| crystal | space group | case | method | remark | result |
|---|---|---|---|---|---|
| zinc-blende GaAs | F-43m | In on Ga's site next to Te on As's site | HSE06 hybrid DFT | - | complex binding energy (energy cost of separating the pair) for (In_Ga–Te_As)⁺¹ from In_Ga⁰ + Te_As⁺¹ -0.01 eV |
| ZrNb3O6(11-20) | R-3 | O-terminated, with O, NbO and NbO beneath, from the bulk band edges | HSE06 hybrid DFT | - | E_vac − E_VBM 5.5 eV |
| MgHg3S4 | P-43m | Hg vacancy, in the growth that favours it most | r2SCAN+rVV10 with HSE06 band edges | further charges may be stable | energy of formation for net charge +4 with the electron chemical potential at the VBM 0.08 eV; energy of formation for net charge +3 with the electron chemical potential at the VBM 0.47 eV; energy of formation for net charge +2 with the electron chemical potential at the VBM 0.65 eV; energy of formation for net charge 0 with the electron chemical potential at the VBM 1.90 eV; energy of formation for net charge -2 with the electron chemical potential at the VBM 3.36 eV |
| C30H28CuN8O6S2 | P-1 | (1-11) surface, ending in H (out of C2H2) over H (out of CH), O, half a plane of C4H6, H, C (out of CH), H, H2N, C2H (out of C2H2) and C, from the bulk band edges | r2SCAN+rVV10 | - | E_vac − E_CBM 4.1 eV |
| RuAl6 | Cmcm | (111) surface, ending in Al over Al and 2 Al | r2SCAN meta-GGA | - | half the trace of the surface stress tensor (tensile positive) 2.0 N/m |
| BaMg2(BO3)2 | P-1 | (001) surface, ending in MgO over B | r2SCAN meta-GGA | - | surface formation energy 0.7 J/m2 |
| C16H13ClO2S | P-1 | O vacancy (V_O), Wyckoff position 2i (0.31, 0.68, 0.3), chemical potentials set by the decomposition products | r2SCAN+rVV10 with HSE06 band edges | Its formation energy is below zero at every Fermi level, so either the crystal takes up this defect in bulk, or a competing phase that would limit it isn't listed | defect formation enthalpy with the Fermi energy at midgap -1.27 eV |
| monoclinic Bi2Te2O5(TeO3)2 | - | Sb substituting for Te (Sb_Te), 4e site, x = 0.18, y = 0.64, z = 0.07, in the growth limit that most favours the defect | r2SCAN with HSE06 band edges | - | energy of formation for net charge +1 with the electron chemical potential at the VBM -0.60 eV; energy of formation for net charge -1 with the electron chemical potential at the VBM 2.85 eV |
| Ni9O10(1-11) | P-1 | O-terminated, with Ni, O, Ni, O and Ni beneath | r2SCAN+U | - | surface formation energy 1.4 J/m2 |
| c-diindium trioxide | - | C substituting for O adjacent to Al substituting for In (C_O–Al_In) | r2SCAN meta-GGA | - | complex binding energy (energy cost of separating the pair) for (Al_In–C_O)⁺² from Al_In⁰ + C_O⁺² 0.80 eV |
| RbZr2(PO4)3 (rubidium zirconium phosphate) | R-3c | F substituting for O (F_O), 36f site at (0.05, 0.21, 0.2) | HSE06 hybrid DFT | - | transition level (-1/+1) above E_v 4.36 eV; transition level (-1/+1) below E_c 1.97 eV |
| Ba2Bi3 | Immm | (001) surface, ending in Ba over 3 Bi | r2SCAN+rVV10 | - | surface formation energy 0.8 J/m2 |